Simulation summary

| compound | functional | remark | work of separation of the interface [J/m2] |
|---|---|---|---|
| Σ51 (551)[1-10] symmetric tilt grain boundary in rock-salt MgO | DFT-r2SCAN | not checked against measurements; a lower structure may exist | 2.25 |